Computed values

formula	system	theory	remark	¹⁷O QCC (C_Q) [MHz]
a-InGaZnO (In:Ga:Zn = 2:1:1)	O atom (bonded to 1 In, 1 Ga and 2 Zn at 1.87 to 2.13 Å), non-defective cell, melt-quench realization 6	r²SCAN with semicore states	such values missed their lab check; a learned potential made the glass	2.57